Within r²SCAN+D3(BJ)+SOC, monoclinic BiSb₃S₂Se₄ [Pm, No. 6] is found to have a calculated VBM–CBM gap of 0.4 eV.

The (110) surface of FeCo4 [I4/m] (13.2 Å film) was studied in HSE, where its N(E) within ~0.2 eV of E_F equals 0.278 states/eV per atom, its spin polarisation in the vicinity of the Fermi level equals -10.20 % and its highest spin moment of any atom equals 3.203 μ_B.

Within r²SCAN, a neutral Ge vacancy defect (site 2 of 5) in monoclinic NiPt₄Ti₅Ge₅ [Cm, No. 8] (45 atoms per supercell, pure elements as reference) is found to have a formation energy E_f of 4.2 eV.

The (100) surface of TaCoNi [I4mm] (6.2 Å film) was studied in PET-OMat-S (machine-learned potential), where its surface energy per unit area equals 2.6 J m-2.

Within PET-MAD-S 1.6 (machine-learned potential), neutral N at an interstitial site in tetragonal Nb₃Ta₂Zr [P4/mmm, No. 123] (24 atoms per supercell, pure elements as reference) is found to have a formation energy E_f of -3.8 eV.

Within r²SCAN+rVV10, a neutral Fe vacancy defect in rhombohedral IrFe₃ [R3̄m, No. 166] (32-atom supercell, Fe-rich conditions) is found to have a formation energy E_f of 2.2 eV.

A slab cut parallel to the (101̄0) plane of Pd₅Mo (thickness ≈ 8 Å, indexed as {11-20} in the underlying hexagonal cell, Ni substituted for the outermost Pd) was studied in r²SCAN, where its calculated VBM–CBM gap equals 0.0 eV.

the (1 0 0) monoclinic MoV₁₀ surface [C2/m, No. 12] (thickness t = 10.6 Å) was studied in GGA-PBEsol, where its surface energy per unit area equals 3.0 J m-2.

A neutral Hf vacancy defect (next to 4 S and 2 Se) in a sheet of ordered HfS₁.₆Se₀.₄ (30 atoms per supercell) was studied in HSE (remark: doubtful: the cell, or its vacuum, may be too small for this result), where its WF equals 7.0 eV.

Fe substituting for Pt (14-fold site) in Pt3Ni4Ge4 [P3m1] (1 in 9) was studied in GGA-PBEsol, where its N(E) within ~0.4 eV of E_F equals 0.504 states/eV per atom, its spin polarisation in the vicinity of the Fermi level equals -2.32 % and its highest spin moment of any atom equals 1.614 μ_B.

Ta5CrC6 [P-1] was studied in PBEsol+DMFT, where its largest persistent d-electron local moment in the paramagnet equals 1.374 μ_B and its max. d-shell μ_inst equals 2.297 μ_B.

cubic Ba₂PoMnO₆ [Fm3̄m, No. 225] was studied in r²SCAN (remark: not the ground state; doubtful), where its CBM effective mass equals 0.31 mₑ.

Within GGA-PBEsol, a Gd-for-Mo substitution in tetragonal strontium molybdate(VI) (1/4 substitution) is found to have a c lattice constant of 11.84 angstrom, a doped-site bond distance d_avg, averaged over the 4 nearest neighbours of 2.166 angstrom and a relative change in volume per atom of 2.458 %.

A neutral Si antisite on the Mg site in trigonal Al₃RhMg₃Si₂ [P31m, No. 157] (54 atoms per supercell, pure elements as reference) was studied in HSE (remark: doubtful: it includes the strain energy of another functional's geometry), where its formation energy E_f equals 1.1 eV.

the (1 1 0) tetragonal TaCrC₂ surface [P4/mmm, No. 123] (thickness t = 6.5 Å) was studied in MACE-MPA-0 (machine-learned potential), where its surface energy per unit area equals 1.7 J m-2.

Within PBEsol+DMFT, a Mo-for-Mn substitution in β-Al₉Mn₃Si (1/6 substitution) is found to have a largest persistent d-electron local moment in the paramagnet of 1.053 μ_B and a max. d-shell μ_inst of 2.137 μ_B.